{"compound": "tetragonal In2Ba3O6", "space_group": "I4/mmm", "system": "electrons as charge carriers", "method": "HSE06 with spin–orbit coupling", "maximum PF/τ at 300 K [×10¹⁰ W/(m K² s)]": 3.1, "maximum PF/τ at 600 K [×10¹⁰ W/(m K² s)]": 8.5, "maximum PF/τ at 900 K [×10¹⁰ W/(m K² s)]": 14}
{"compound": "spinel In2CdO4", "system": "electrons as charge carriers", "method": "r2SCAN with spin–orbit coupling", "maximum PF/τ at 300 K [×10¹⁰ W/(m K² s)]": 1.8, "maximum PF/τ at 600 K [×10¹⁰ W/(m K² s)]": 5.0, "maximum PF/τ at 900 K [×10¹⁰ W/(m K² s)]": 9.1}